{"compound": "YScAg2Sn2", "space_group": "P3m1", "method": "r2SCAN meta-GGA", "mean Bader effective charge Q_B of Y [e]": 1.65, "mean Bader effective charge Q_B of Sc [e]": 1.54, "mean Bader effective charge Q_B of Ag [e]": -0.82, "mean Bader effective charge Q_B of Sn [e]": -0.77}
{"compound": "TaCo2Rh", "space_group": "P4/mmm", "method": "r2SCAN meta-GGA", "Ta 5d electron count per atom (filled states)": 4.0, "centre of gravity of the occupied Ta 5d states with respect to the Fermi energy [eV]": -3.36, "Co 3d electron count per atom (filled states)": 7.8, "centre of gravity of the occupied Co 3d states with respect to the Fermi energy [eV]": -2.05, "Rh 4d electron count per atom (filled states)": 8.3, "centre of gravity of the occupied Rh 4d states with respect to the Fermi energy [eV]": -3.32}
{"compound": "VBaRbF6", "space_group": "P3m1, #156", "method": "r2SCAN+U", "F 2p electron count per atom (filled states)": 5.7, "band center ε_2p − E_VBM of occupied F states [eV]": -4.49}
{"compound": "InAu2Sc3", "space_group": "P4/mmm, #123", "method": "r2SCAN meta-GGA", "reflectivity at 450 nm [%]": 42, "reflectivity at 550 nm [%]": 44, "reflectivity at 633 nm [%]": 48, "reflectivity at 650 nm [%]": 49}